First-principles data

Zr2TiS2Se4 in P3m1 was studied in rVV10, where its D(E) averaged from about 0.2 eV below to about 0.2 eV above EF equals 0.169 states/eV per atom. tetragonal MgInSnP in P4mm was studied in WC (remark: doubtful: it includes the strain energy of another functional's geometry), where its ΔHf equals -0.10 eV atom⁻¹.